Calculated properties

crystal; system; theory; remark; result
standard-density a-SiO2 network prepared by the bond-switch technique; one CH4 molecule, at the migration bottleneck of one glass model, inside a ring with 8 Si and 8 O members, centred 2.13 Å from the nearest atom before gas insertion, tightest contact 2.18 Å from guest H to host O; r2SCAN+rVV10; "not checked against measurements; the glass is a bond-switching model"; "Ea for permeation (highest transition state on the easiest route through the glass vs. the free gas) 1.35 eV; overall diffusion barrier along the optimal minimum-energy path (MEP) through the glass, referenced to the lowest-energy site 1.66 eV; zero-point contribution to the permeation barrier 0.14 eV"
P-doped amorphous SiO2 (PSG) with eight Si atoms for every P atom (simulation cell Si32P4O74); one CH4 molecule, single-cell bottleneck in a ring containing 9 silicon, 1 phosphorus and 10 oxygen atoms, center-to-nearest-atom distance 2.12 Å in the pristine glass, closest approach 2.07 Å between H and O; r2SCAN on r2SCAN+rVV10 geometries; "not checked against measurements; the glass is a bond-switching model"; "Ea for permeation (highest transition state on the easiest route through the glass vs. the free gas) 1.59 eV; overall diffusion barrier along the optimal minimum-energy path (MEP) through the glass, referenced to the lowest-energy site 1.68 eV"
amorphous organosilica (SiCOH) with a quarter of its siloxane linkages replaced by Si-CH2-Si (represented by Si32C16O48H32); one He atom, one amorphous cell, at the diffusion path's bottleneck, nearest atom 1.88 Å from its center in the gas-free matrix, minimum penetrant–matrix distance He–H 2.03 Å; r2SCAN on r2SCAN+rVV10 geometries; "not checked against measurements; the glass is a bond-switching model"; "Ea for permeation (highest transition state on the easiest route through the glass vs. the free gas) 0.11 eV; overall diffusion barrier along the optimal minimum-energy path (MEP) through the glass, referenced to the lowest-energy site 0.09 eV"
amorphous Nb2O5; one Ar atom, at one cell's bottleneck, in a ring of 6 Nb and 6 O atoms, centred 1.82 Å from the nearest atom of the undisturbed glass, closest contact Ar to O 2.63 Å; PBE0-D3(BJ) on r2SCAN+rVV10 geometries; "not checked against measurements; a learned potential made the glass; bonds of the glass change; the top is approximate, as no saddle converged"; "Ea for permeation (highest transition state on the easiest route through the glass vs. the free gas) 1.90 eV; overall diffusion barrier along the optimal minimum-energy path (MEP) through the glass, referenced to the lowest-energy site 1.71 eV"
hydrogenated a-SiC containing 42 atom % H (Si40C44H60 supercell); one NH3 molecule, bottleneck aperture in one simulation box, ringed by 9 Si and 9 C atoms, centered 1.63 Å from the closest atom of the empty glass, 1.81 Å H-to-H closest contact; r2SCAN+rVV10; "not checked against measurements; the glass is a bond-switching model"; "Ea for permeation (highest transition state on the easiest route through the glass vs. the free gas) 1.23 eV; overall diffusion barrier along the optimal minimum-energy path (MEP) through the glass, referenced to the lowest-energy site 1.74 eV; zero-point contribution to the permeation barrier 0.15 eV"
borophosphosilicate glass (BPSG) with 3 B and 2 P atoms per 14 Si atoms (Si28B6P4O75 cell); one CH4 molecule, single-cell bottleneck in a ring containing 5 silicon, 2 boron and 7 oxygen atoms, center-to-nearest-atom distance 1.98 Å in the pristine glass, closest approach 2.03 Å between H and O; r2SCAN on r2SCAN+rVV10 geometries; "not checked against measurements; the glass is a bond-switching model; bonds of the glass change; counted from a lower form of the glass"; "Ea for permeation (highest transition state on the easiest route through the glass vs. the free gas) 2.31 eV; overall diffusion barrier along the optimal minimum-energy path (MEP) through the glass, referenced to the lowest-energy site 2.31 eV"
HfSiO4 glass; one H2O molecule, one amorphous cell, at the diffusion path's bottleneck, nearest atom 1.37 Å from its center in the gas-free matrix, minimum penetrant–matrix distance H–O 1.70 Å; PBE0-D3(BJ) on r2SCAN+rVV10 geometries; "not checked against measurements; a learned potential made the glass; bonds of the glass change; for the intact gas, which may also react with the glass; the barrier is only a lower bound for its path"; "Ea for permeation (highest transition state on the easiest route through the glass vs. the free gas) 0.38 eV; overall diffusion barrier along the optimal minimum-energy path (MEP) through the glass, referenced to the lowest-energy site 1.56 eV"
amorphous SiO2 with one OH group to six Si (modelled as Si36O75H6); one H2 molecule; rev-vdW-DF2 on r2SCAN+rVV10 geometries; "not checked against measurements; the glass is a bond-switching model"; "gas permeation barrier, taken as the maximum insertion energy along the easiest path through the glass with respect to the free gas (median of 5 supercells) 0.38 eV; activation energy for diffusion, from the most stable site to the top of the easiest path through the glass (median of 5 cells) 0.52 eV"
amorphous silicon nitride with 20 at.% incorporated H (SiN:H, simulated as Si44N62H26); one N2 molecule, at the bottleneck of one simulation cell, in a ring of 6 Si and 6 N, centered 1.52 Å from the nearest atom of the unperturbed glass, shortest contact N–H 2.03 Å; rev-vdW-DF2 on r2SCAN+rVV10 geometries; "not checked against measurements; the glass is a bond-switching model; for the intact gas, which may also react with the glass"; "Ea for permeation (highest transition state on the easiest route through the glass vs. the free gas) 3.18 eV; overall diffusion barrier along the optimal minimum-energy path (MEP) through the glass, referenced to the lowest-energy site 2.77 eV"
low-k organosilicate glass (SiCOH) with a 1:1 CH3:Si ratio (Si22C22O33H66 supercell); one He atom, one amorphous cell, at the diffusion path's bottleneck, nearest atom 1.49 Å from its center in the gas-free matrix, minimum penetrant–matrix distance He–H 2.26 Å; r2SCAN+rVV10; "not checked against measurements; the glass is a bond-switching model"; "Ea for permeation (highest transition state on the easiest route through the glass vs. the free gas) 0.18 eV; overall diffusion barrier along the optimal minimum-energy path (MEP) through the glass, referenced to the lowest-energy site 0.21 eV; zero-point contribution to the permeation barrier 0.03 eV"
carbon-doped oxide (SiCOH) with two CH3 for every three Si (amorphous Si27C18O45H54 model); one Xe atom, one amorphous cell, at the diffusion path's bottleneck, nearest atom 1.8 Å from its center in the gas-free matrix, minimum penetrant–matrix distance Xe–H 2.89 Å; rev-vdW-DF2 on r2SCAN+rVV10 geometries; "not checked against measurements; the glass is a bond-switching model; the top is approximate, as no saddle converged"; "Ea for permeation (highest transition state on the easiest route through the glass vs. the free gas) 0.52 eV; overall diffusion barrier along the optimal minimum-energy path (MEP) through the glass, referenced to the lowest-energy site 0.72 eV"
borosilicate glass with four B to 15 Si (modelled as Si30B8O72); one H2 molecule, at one cell's bottleneck, in a ring of 6 Si, 2 B and 8 O atoms, centred 2.05 Å from the nearest atom of the undisturbed glass, closest contact H to O 2.11 Å; r2SCAN on r2SCAN+rVV10 geometries; "not checked against measurements; the glass is a bond-switching model"; "Ea for permeation (highest transition state on the easiest route through the glass vs. the free gas) 0.49 eV; overall diffusion barrier along the optimal minimum-energy path (MEP) through the glass, referenced to the lowest-energy site 0.53 eV"
amorphous Ta2O5; one Ar atom, at one cell's bottleneck, in a ring of 5 Ta and 5 O atoms, centred 0.56 Å from the nearest atom of the undisturbed glass, closest contact Ar to O 2.55 Å; rev-vdW-DF2 on r2SCAN+rVV10 geometries; "not checked against measurements; a learned potential made the glass; bonds of the glass change"; "Ea for permeation (highest transition state on the easiest route through the glass vs. the free gas) 2.95 eV; overall diffusion barrier along the optimal minimum-energy path (MEP) through the glass, referenced to the lowest-energy site 2.56 eV"
amorphous AlN; one Ar atom, at one cell's bottleneck, in a ring of 6 Al and 6 N atoms, centred 1.91 Å from the nearest atom of the undisturbed glass, closest contact Ar to Al 2.25 Å; rev-vdW-DF2 on r2SCAN+rVV10 geometries; "not checked against measurements; a learned potential made the glass; bonds of the glass change; a lower path may be missing"; Ea for permeation (highest transition state on the easiest route through the glass vs. the free gas) 7.28 eV
hydrogenated amorphous silicon carbonitride (SiCN:H) with 39% H (modelled as Si36N22C28H54); one H2O molecule, at one cell's bottleneck, in a ring of 13 Si, 10 C and 3 N atoms, centred 1.92 Å from the nearest atom of the undisturbed glass, closest contact H to H 1.95 Å; r2SCAN on r2SCAN+rVV10 geometries; "not checked against measurements; the glass is a bond-switching model; for the intact gas, which may also react with the glass"; "Ea for permeation (highest transition state on the easiest route through the glass vs. the free gas) 0.31 eV; overall diffusion barrier along the optimal minimum-energy path (MEP) through the glass, referenced to the lowest-energy site 0.71 eV"
Si4O5N2 glass; one H2O molecule, single-cell bottleneck in a ring containing 8 silicon, 3 nitrogen and 5 oxygen atoms, center-to-nearest-atom distance 2.07 Å in the pristine glass, closest approach 1.73 Å between H and O; r2SCAN on r2SCAN+rVV10 geometries; "not checked against measurements; a learned potential made the glass; for the intact gas, which may also react with the glass; a lower path may be missing"; "Ea for permeation (highest transition state on the easiest route through the glass vs. the free gas) 1.17 eV; overall diffusion barrier along the optimal minimum-energy path (MEP) through the glass, referenced to the lowest-energy site 1.66 eV"
a-SiOCN containing 11 at.% H (Si40O40N18C10H14 cell); one NH3 molecule, bottleneck of a single cell, ring of 10 Si + 4 C + 6 O, center 1.13 Å from nearest unperturbed host atom, min. contact H–H 1.95 Å; rev-vdW-DF2 on r2SCAN+rVV10 geometries; "not checked against measurements; the glass is a bond-switching model"; "Ea for permeation (highest transition state on the easiest route through the glass vs. the free gas) 0.62 eV; overall diffusion barrier along the optimal minimum-energy path (MEP) through the glass, referenced to the lowest-energy site 1.25 eV"
ZrO2 glass; one H2 molecule, at the migration bottleneck of one glass model, inside a ring with 4 Zr and 4 O members, centred 0.64 Å from the nearest atom before gas insertion, tightest contact 1.90 Å from guest H to host O; r2SCAN on r2SCAN+rVV10 geometries; "not checked against measurements; a learned potential made the glass; bonds of the glass change; for the intact gas, which may also react with the glass"; "Ea for permeation (highest transition state on the easiest route through the glass vs. the free gas) 2.00 eV; overall diffusion barrier along the optimal minimum-energy path (MEP) through the glass, referenced to the lowest-energy site 1.61 eV"
HfO2 glass; one Kr atom, at the migration bottleneck of one glass model, inside a ring with 6 Hf and 6 O members, centred 0.78 Å from the nearest atom before gas insertion, tightest contact 2.44 Å from guest Kr to host O; r2SCAN+rVV10; "not checked against measurements; a learned potential made the glass; bonds of the glass change; a lower path may be missing"; "Ea for permeation (highest transition state on the easiest route through the glass vs. the free gas) 6.31 eV; overall diffusion barrier along the optimal minimum-energy path (MEP) through the glass, referenced to the lowest-energy site 4.09 eV; zero-point contribution to the permeation barrier 0.03 eV"
amorphous Si42C10O64 cell representing H-free SiOC with 9 at.% C; one He atom, at the migration bottleneck of one glass model, inside a ring with 9 Si and 9 O members, centred 2.43 Å from the nearest atom before gas insertion, tightest contact 2.46 Å from guest He to host O; r2SCAN+rVV10; "not checked against measurements; the glass is a bond-switching model"; "Ea for permeation (highest transition state on the easiest route through the glass vs. the free gas) 0.06 eV; overall diffusion barrier along the optimal minimum-energy path (MEP) through the glass, referenced to the lowest-energy site 0.11 eV; zero-point contribution to the permeation barrier 0.03 eV"
amorphous sp²-bonded BN; one N2 molecule, at one cell's bottleneck, in a ring of 5 B and 5 N atoms, centred 1.93 Å from the nearest atom of the undisturbed glass, closest contact N to B 1.95 Å; PBE0-D3(BJ) on r2SCAN+rVV10 geometries; "not checked against measurements; the glass is a bond-switching model; for the intact gas, which may also react with the glass"; "Ea for permeation (highest transition state on the easiest route through the glass vs. the free gas) 5.62 eV; overall diffusion barrier along the optimal minimum-energy path (MEP) through the glass, referenced to the lowest-energy site 5.97 eV"
organosilicate glass (SiCOH) with one methyl group to three Si (modelled as Si30C10O55H30); one triplet O2 molecule, at one cell's bottleneck, centred 1.66 Å from the nearest atom of the undisturbed glass, closest contact O to H 2.32 Å; PBE0-D3(BJ) on r2SCAN+rVV10 geometries; "not checked against measurements; the glass is a bond-switching model; the search can miss sites where the gas takes an electron or reacts; what the saddle joins is unconfirmed; the top is approximate, as no saddle converged"; "Ea for permeation (highest transition state on the easiest route through the glass vs. the free gas) 0.43 eV; overall diffusion barrier along the optimal minimum-energy path (MEP) through the glass, referenced to the lowest-energy site 0.62 eV"
fluorosilicate glass (SiOF) with 7% F (modelled as Si36F8O68); one Ar atom, at one cell's bottleneck, in a ring of 7 Si and 7 O atoms, centred 2.01 Å from the nearest atom of the undisturbed glass, closest contact Ar to O 2.72 Å; rev-vdW-DF2 on r2SCAN+rVV10 geometries; "not checked against measurements; the glass is a bond-switching model"; "Ea for permeation (highest transition state on the easiest route through the glass vs. the free gas) 0.85 eV; overall diffusion barrier along the optimal minimum-energy path (MEP) through the glass, referenced to the lowest-energy site 1.11 eV"
a-C:H network whose H atomic fraction is 36% (represented by C96H54); one He atom; r2SCAN+rVV10; "not checked against measurements; the glass is a bond-switching model"; "gas permeation barrier, taken as the maximum insertion energy along the easiest path through the glass with respect to the free gas (median of 5 supercells) 0.47 eV; permeation activation energy EP including zero-point energy (highest point of the easiest path across the glass, gas-phase reference, 5-cell median) 0.52 eV; activation energy for diffusion, from the most stable site to the top of the easiest path through the glass (median of 5 cells) 0.50 eV; diffusion barrier including zero-point energy, from the lowest-energy site to the top of the easiest path through the glass (median over 5 cells) 0.53 eV"